Computed values

At the SevenNet-l3i5 (machine-learned potential) level, the (112̄0) face of PtCoOSe (R3m, rhombohedral) (6.3 Å thin film) shows a surface energy of 0.30 J/m².

At the MACE-MPA-0 (machine-learned potential) level, the (100) face of RbMoRuAs₂ (I4̄m2, tetragonal) (3.9 Å thin film) shows a surface energy of 0.89 J/m².

According to LAK, the (110) face of SnSSe (Imma, orthorhombic) (10.6 Å thin film) (remark: doubtful: it includes the strain energy of another functional's geometry) has a surface energy of 0.31 J/m².

According to LDA, the (010) face of HfTiN₂ (C2/m, monoclinic) (7.7 Å thin film) has a surface energy of 3.26 J/m².

According to PET-OMat-S (machine-learned potential), the (110) surface of TiNbRuAl2 (I4mm) (8.7 Å film) has a surface energy of 1.71 J/m².

According to PBE, the (101̄0) face of HfZrC₂ (R3̄m, rhombohedral) (4.8 Å thin film) has a surface energy of 3.87 J/m².

At the PBE level, the (111) face of AuCu3-type ScPd₃ (6.8 Å thin film) (remark: doubtful: it includes the strain energy of another functional's geometry) shows a surface energy of 1.50 J/m².

According to WC, the (001) face of rutile vanadium dioxide (5.4 Å thin film) has a surface energy of 1.32 J/m².

At the r2SCAN level, the (010) face of CoNiSi₂ (Pmc2₁, orthorhombic) (5.8 Å thin film) (remark: doubtful: it includes the strain energy of another functional's geometry) shows a surface energy of 3.22 J/m².

According to PBE+D3(BJ), the (101̄0) face of KMgSb (P6₃mc, hexagonal) (8.3 Å thin film) (remark: doubtful: it includes the strain energy of another functional's geometry) has a surface energy of 0.44 J/m².

According to PBEsol, the (010) face of HfTaCrN₃ (Imm2, orthorhombic) (6.5 Å thin film) has a surface energy of 1.39 J/m².

According to revPBE+D3, the (100) face of Cd₂Hg₂ZnS₅ (Imm2, orthorhombic) (6.1 Å thin film) has a surface energy of 0.60 J/m².

According to r2SCAN+rVV10, the (101) face of lithium magnesium nitride (LiMgN) (P4₂/mmc, tetragonal) (11.5 Å thin film) (remark: doubtful: it includes the strain energy of another functional's geometry) has a surface energy of 0.96 J/m².

According to PBEsol, the (100) surface of TiNbO4 (I-4m2) (7.8 Å film) has a surface energy of 0.67 J/m².

According to PBE, the (112̄0) face of hexagonal tungsten mononitride (P6̄m2, hexagonal) (8.6 Å thin film) has a surface energy of 1.66 J/m².

According to LDA, the (001) face of Ni₃Sn₄ (C2/m, monoclinic) (5.0 Å thin film) (remark: doubtful: it includes the strain energy of another functional's geometry) has a surface energy of 1.28 J/m².